At the PBEsol level, LiTaSe2 (P-6m2) shows a minimum optical phonon frequency ω$_{min}$ at the Γ point (imaginary modes negative) of 155.6 cm^-1, an orientationally averaged electronic relative permittivity ε$_{r}$,∞ of 12.10 and a polarization-averaged long-wavelength refractive index of 3.478.

At the HSE06 level, Cd$_{2}$HgSe$_{3}$ (Cc) (-1.5% biaxial strain in the (001) plane) shows a cell volume per atom of 29 Å^3/atom.

At the HSE06 level, Na$_{3}$Mg$_{2}$BiO$_{6}$ (C2/m) shows a cell volume per atom of 12 Å^3/atom.

According to PBEsol, Sr$_{4}$SnSe$_{5}$ (R-3m) has a conduction-band effective mass of 0.27 m₀.